InGaZnO$_{4}$ with an amorphous structure, O atom (bonded to 3 In and 1 Zn; 3.87 Å from the defect) at interstitial H (charge -1; as H on metal; nearest metals Zn at 1.7 Å, In at 1.8 Å, Zn at 2.8 Å, In at 2.8 Å and Ga at 2.9 Å) by HSE06 on r²SCAN geometries (remark: such values missed their lab check; a learned potential made the glass; usually not the lowest form at this charge) → ¹⁷O NMR quadrupolar coupling parameter C_Q 3.63 MHz